Computed values

r2SCAN+rVV10 run on hydroxylated monoclinic HfO2(-111) slab carrying 2.3 bridging and 2.3 terminal OH groups per square nanometer, band of the bend of OH bonded to two Hf (mixed with the Hf-O stretch of OH bonded to two Hf; the 2nd highest in wavenumber of 3 such; one mode per cell) at the reacting site before the step O-HfCl3* + H2O → O-HfCl2(OH)* + HCl (earlier: HfCl4 binds at O-H and loses Cl as HCl), computational cell 1.3 nm² in area (remark: such values missed their lab check in r2SCAN+rVV10; less sure, as it couples to atoms that were held) finished: harmonic frequency = 605 cm⁻¹
r2SCAN (VASP) run on GaP in F-43m, C on Ga's site at the antiphase boundary on (110), after sliding sideways from the ideal structure, charge +1 (remark: not checked against measurements; the reference site may not be converged) finished: ΔE_seg (site adjacent to the fault plane, nearest position, negative = segregation favored) = -0.863 eV